DFT results

r2SCAN on r2SCAN+rVV10 geometries gives one He atom in Si27C18O45H54 model of organosilicate glass (SiCOH) with a methyl-to-silicon ratio of 2:3 (in a ring of 13 Si and 13 O atoms at the bottleneck of a single cell, with a closest contact of 2.21 Å (He–H), centered 1.48 Å from the nearest atom in the unperturbed amorphous structure) (remark: not checked against measurements; the glass is a bond-switching model) a barrier to permeation (highest point of the easiest path through the glass, relative to the free gas) of 0.20 eV and a barrier to diffusion (highest point of the easiest path through the glass, relative to the lowest site) of 0.22 eV. r2SCAN on r2SCAN+rVV10 geometries predicts that one HF molecule in amorphous SiO2 of low density (at one cell's bottleneck, in a ring of 9 Si and 9 O atoms, centred 2.56 Å from the nearest atom of the undisturbed glass, closest contact H to O 2.08 Å) (remark: not checked against measurements; the glass is a bond-switching model; a lower path may be missing) has a barrier to permeation (highest point of the easiest path through the glass, relative to the free gas) of -0.10 eV and a barrier to diffusion (highest point of the easiest path through the glass, relative to the lowest site) of 0.25 eV. r2SCAN+rVV10 gives one He atom in Al3O3N glass (closest guest–host pair He···O at 1.87 Å, in one cell's bottleneck, bounded by a ring of 4 Al, 1 N and 3 O and centred 0.97 Å from the nearest atom of the glass without the guest) (remark: not checked against measurements; a learned potential made the glass; bonds of the glass change) a barrier to permeation (highest point of the easiest path through the glass, relative to the free gas) of 2.20 eV, a barrier to diffusion (highest point of the easiest path through the glass, relative to the lowest site) of 1.86 eV and a zero-point correction to the barrier to permeation of 0.08 eV. rev-vdW-DF2 on r2SCAN+rVV10 geometries gives one NH3 molecule in Si4O5N2 glass (closest guest–host pair H···O at 2.32 Å, in one cell's bottleneck, bounded by a ring of 8 Si, 4 N and 4 O and centred 1.95 Å from the nearest atom of the glass without the guest) (remark: not checked against measurements; a learned potential made the glass) a barrier to permeation (highest point of the easiest path through the glass, relative to the free gas) of 0.66 eV and a barrier to diffusion (highest point of the easiest path through the glass, relative to the lowest site) of 2.49 eV. r2SCAN on r2SCAN+rVV10 geometries predicts that one NH3 molecule in amorphous SiO2 with one OH group to six Si (modelled as Si36O75H6) (at one cell's bottleneck, in a ring of 9 Si and 9 O atoms, centred 1.73 Å from the nearest atom of the undisturbed glass, closest contact H to O 1.88 Å) (remark: not checked against measurements; the glass is a bond-switching model) has a barrier to permeation (highest point of the easiest path through the glass, relative to the free gas) of 0.47 eV and a barrier to diffusion (highest point of the easiest path through the glass, relative to the lowest site) of 1.03 eV. PBE0-D3(BJ) on r2SCAN+rVV10 geometries gives one CO molecule in hydrogenated amorphous carbon (a-C:H) with 36% H (modelled as C96H54) (at one cell's bottleneck, in a ring of 17 C atoms, centred 1.63 Å from the nearest atom of the undisturbed glass, closest contact O to H 2.03 Å) (remark: not checked against measurements; the glass is a bond-switching model; for the intact gas, which may also react with the glass) a barrier to permeation (highest point of the easiest path through the glass, relative to the free gas) of 1.72 eV and a barrier to diffusion (highest point of the easiest path through the glass, relative to the lowest site) of 1.88 eV. rev-vdW-DF2 on r2SCAN+rVV10 geometries gives one N2 molecule in organosilicate glass (SiCOH) with one methyl group to each Si (modelled as Si22C22O33H66) (at one cell's bottleneck, centred 1.54 Å from the nearest atom of the undisturbed glass, closest contact N to H 2.46 Å) (remark: not checked against measurements; the glass is a bond-switching model; the gas only turns or shifts at the saddle; the top is approximate, as no saddle converged) a barrier to permeation (highest point of the easiest path through the glass, relative to the free gas) of 0.55 eV and a barrier to diffusion (highest point of the easiest path through the glass, relative to the lowest site) of 0.71 eV. rev-vdW-DF2 on r2SCAN+rVV10 geometries gives one He atom in TiO2 glass (bottleneck geometry for a single cell: centre to nearest atom of the empty glass 1.73 Å, ring composition 5 Ti and 5 O, shortest guest–glass separation He···O 2.04 Å) (remark: not checked against measurements; a learned potential made the glass) a barrier to permeation (highest point of the easiest path through the glass, relative to the free gas) of 1.28 eV and a barrier to diffusion (highest point of the easiest path through the glass, relative to the lowest site) of 1.12 eV. r2SCAN on r2SCAN+rVV10 geometries predicts that one CO molecule in phosphorus-doped oxide (PSG) with 1 P per 8 Si (Si32P4O74 cell) (remark: not checked against measurements; the glass is a bond-switching model; in some cells what the saddle joins is unconfirmed, or the top is approximate, as no saddle converged) has a barrier to permeation (highest point of the easiest path through the glass, relative to the free gas, median over 5 cells) of 0.98 eV and a barrier to diffusion (highest point of the easiest path through the glass, relative to the lowest site, median over 5 cells) of 1.09 eV. r2SCAN on r2SCAN+rVV10 geometries predicts that one HCl molecule in hydrogenated amorphous silicon carbonitride (SiCN:H) with 39% H (modelled as Si36N22C28H54) (at one cell's bottleneck, in a ring of 13 Si, 10 C and 3 N atoms, centred 1.73 Å from the nearest atom of the undisturbed glass, closest contact H to H 1.98 Å) (remark: not checked against measurements; the glass is a bond-switching model; for the intact gas, which may also react with the glass) has a barrier to permeation (highest point of the easiest path through the glass, relative to the free gas) of 0.91 eV and a barrier to diffusion (highest point of the easiest path through the glass, relative to the lowest site) of 1.26 eV. r2SCAN+rVV10 gives one Ne atom in SiBCN glass (H atomic fraction 8%, model stoichiometry Si28B24N54C8H10) (closest guest–host pair Ne···N at 2.25 Å, in one cell's bottleneck, bounded by a ring of 4 Si, 3 B and 7 N and centred 1.85 Å from the nearest atom of the glass without the guest) (remark: not checked against measurements; the glass is a bond-switching model) a barrier to permeation (highest point of the easiest path through the glass, relative to the free gas) of 1.58 eV, a barrier to diffusion (highest point of the easiest path through the glass, relative to the lowest site) of 1.77 eV and a zero-point correction to the barrier to permeation of 0.04 eV. r2SCAN+rVV10 gives one He atom in Zr2Al2O7 glass (closest guest–host pair He···O at 2.04 Å, in one cell's bottleneck, bounded by a ring of 2 Al, 2 Zr and 4 O and centred 1.61 Å from the nearest atom of the glass without the guest) (remark: not checked against measurements; a learned potential made the glass; bonds of the glass change) a barrier to permeation (highest point of the easiest path through the glass, relative to the free gas) of 2.09 eV, a barrier to diffusion (highest point of the easiest path through the glass, relative to the lowest site) of 1.98 eV and a zero-point correction to the barrier to permeation of 0.09 eV.